Computed values

WO3 in P4/nmm by r²SCAN => G_VRH 97.73 GPa, Young's modulus (Voigt–Reuss–Hill average) 244.8 GPa, elastic stiffness c11 354.8 GPa, elastic stiffness c12 196.6 GPa, elastic stiffness c13 88.38 GPa, elastic stiffness c33 175.8 GPa